Formula	Space group	System	Method	Result
CaBi2O4	C2/m	-	r2SCAN+rVV10	net spin moment 0.0 μB per atom
Y3GaO6	Cmc21	-	HSE06	electron Fermi-surface complexity factor calculated with the HSE06 hybrid functional 1; HSE06 conduction-band effective mass in the light-mass direction 0.46 m0; maximum eigenvalue of the electron effective mass tensor at the HSE06 level 0.49 m0; HSE06 minimum direct CB1–CB2 splitting near the CBM 0.93 eV; assured Fermi surface complexity factor for electrons from HSE06 1; assured m*_DOS,e (HSE06) 0.47 m0
strontium orthoplumbate	Pbam	-	r2SCAN+rVV10	net spin moment 0.0 μB per atom
BaCdAs2O7	P-1	-	r2SCAN+rVV10	mass density 5.38 g/cc; ΔE vs. competing phases -8 meV/atom; E_coh 4.62 eV/atom
Sr2Al2O5	Ima2	lead dopant on an aluminum site	the study of a defect (r2SCAN, against HSE06's band edges)	defect formation energy (DFE) with E_F at the center of the band gap, under defect-favoring growth conditions 0.41 eV
CsOsO3N	Pnma	-	r2SCAN	K_0 17 GPa
dicobalt nitride	Pnnm	without spin polarization	r2SCAN	ΔH_f 0.2 eV/atom
Ni9O10	P-1	(120) surface	r2SCAN+U+rVV10	surface energy 1.4 J/m^2
ErFe6Al6	Immm	-	r2SCAN	ΔH_f -0.3 eV/atom
BaYCuFeO5	P4mm	-	r2SCAN	mass density 6.14 g/cc; ΔE vs. competing phases -7 meV/atom; E_coh 5.65 eV/atom
ordered Mg0.25Zn0.75Se	I-42m	-	r2SCAN+rVV10	ΔH_f -1.0 eV/atom
α-ThSi2-type lanthanum disilicide	-	(001) slab	r2SCAN	WF 4.7 eV
Sm2CuMnO6	P21/c	(010) surface	the study of adsorption in HSE06+D4 (starting from r2SCAN's structures)	E_ads of OH (HSE06+D4) 0.52 eV
Ca7CuNb8F48	P-1	-	r2SCAN	mass density 2.91 g/cc; ΔE vs. competing phases 57 meV/atom; E_coh 5.27 eV/atom; DOS at E_F 0.34 per eV per atom
skutterudite cobalt triarsenide	Im-3	-	r2SCAN	net spin moment 0.0 μB per atom
Sb3S2	C2/m	-	r2SCAN+D4	mass density 5.25 g/cc; ΔE vs. competing phases 21 meV/atom